Simulation summary

Compound  Case  Functional  Remark  Cu 2p3/2 binding energy (referenced to the Fermi level, calibrated to one measured line) [eV]  Cu 2p3/2 core-level shift with respect to the substrate line [eV]
clean Cu(111)  surface Cu atom (bonded to 2 H and 9 Cu; 0.1 Å above the adsorbate-free surface's top heavy atom; one of 2 alike) beside reacted H2 (split into 2 × H (on Cu)), adsorption density 1.14 nm⁻²  RPBE ΔSCF on r²SCAN+rVV10 geometries  other products may be lower  932.75  -0.06